* cubic NiAl (space group Pm-3m), pure shear stress on the (110) plane in the [1-10] direction: DFT-PBEsol true shear stress (at 21% shear strain) 6.32 GPa, true shear stress (at 24.5% shear strain) 7.41 GPa, true shear stress (at 28% shear strain) 8.42 GPa, true shear stress (at 31.5% shear strain) 9.63 GPa, true shear stress (at 35% shear strain) 11.3 GPa, true shear stress (at 38.5% shear strain) 13.3 GPa
* cubic Al3Sc (space group Pm-3m), L12 phase, under P = −2 GPa, shear on the (111) plane in the [11-2] direction, remaining stress components relaxed, shear stress and strain referred to the hydrostatic state: DFT-r2SCAN true shear stress (at 1.4% shear strain) 1.10 GPa, true shear stress (at 3.5% shear strain) 2.64 GPa, true shear stress (at 7% shear strain) 4.72 GPa, true shear stress (at 10.5% shear strain) 5.89 GPa, true shear stress (at 12.2% shear strain) 6.03 GPa, true shear stress (at 14% shear strain) 6.11 GPa
* hexagonal ZnO (space group P63mc), wurtzite, (0001)[1-100] shear at a fixed hydrostatic pressure of 8 GPa, other stress components relaxed, stress and strain relative to the hydrostatic state: DFT-PBEsol true shear stress (at 21% shear strain) 5.09 GPa, true shear stress (at 24.5% shear strain) 5.51 GPa, true shear stress (at 28% shear strain) 5.79 GPa, true shear stress (at 31.5% shear strain) 5.91 GPa, true shear stress (at 35% shear strain) 5.71 GPa
* cubic KTaO3 (space group Pm-3m), cubic perovskite-type, shear loading on the (001)[110] system, other σij = 0: DFT-r2SCAN (remark: past the first instability in r2SCAN) true shear stress (at 28% shear strain) 31.1 GPa, true shear stress (at 31.5% shear strain) 34.5 GPa, true shear stress (at 35% shear strain) 37.4 GPa, true shear stress (at 38.5% shear strain) 39.1 GPa, true shear stress (at 42% shear strain) 39.7 GPa, true shear stress (at 45.5% shear strain) 39.1 GPa
* cubic ZnS (space group F-43m), pure shear stress on the (111) plane in the [11-2] direction: RPBE true shear stress (at 21% shear strain) 3.62 GPa, true shear stress (at 24.5% shear strain) 3.96 GPa, true shear stress (at 28% shear strain) 4.27 GPa, true shear stress (at 31.5% shear strain) 4.53 GPa, true shear stress (at 35% shear strain) 4.78 GPa, true shear stress (at 38.5% shear strain) 5.01 GPa
* HfSi2 (space group Cmcm), C49 structure, axes c < a < b, in shear on (100) along [001], other stresses relaxed: RPBE (remark: past the first instability in r2SCAN) true shear stress (at 14% shear strain) 13.3 GPa, true shear stress (at 17.5% shear strain) 14.8 GPa, true shear stress (at 21% shear strain) 15.6 GPa, true shear stress (at 24.5% shear strain) 15.7 GPa, true shear stress (at 28% shear strain) 15.2 GPa
* cubic BeSe (space group F-43m), pure shear stress on the (111) plane in the [-1-12] direction: RPBE true shear stress (at 21% shear strain) 10.5 GPa, true shear stress (at 24.5% shear strain) 11.9 GPa, true shear stress (at 28% shear strain) 12.7 GPa, true shear stress (at 29.8% shear strain) 12.7 GPa
* RuSi (space group Pm-3m), in shear on (001) along [100], other stresses relaxed: DFT-PBEsol (remark: past the first instability in r2SCAN) true shear stress (at 35% shear strain) 25.1 GPa
* cubic Nb (space group Im-3m), pure shear stress on the (110) plane in the [001] direction: RPBE true shear stress (at 1.4% shear strain) 0.22 GPa, true shear stress (at 3.5% shear strain) 0.44 GPa, true shear stress (at 7% shear strain) 1.13 GPa, true shear stress (at 10.5% shear strain) 2.39 GPa, true shear stress (at 14% shear strain) 3.66 GPa, true shear stress (at 17.5% shear strain) 5.30 GPa
* cubic Fe (space group Im-3m), pure shear stress on the (110) plane in the [001] direction: RPBE (remark: functionals differ widely for this metal) true shear stress (at 1.4% shear strain) 1.18 GPa, true shear stress (at 3.5% shear strain) 2.79 GPa, true shear stress (at 7% shear strain) 5.24 GPa, true shear stress (at 10.5% shear strain) 7.85 GPa, true shear stress (at 14% shear strain) 10.6 GPa, true shear stress (at 17.5% shear strain) 12.9 GPa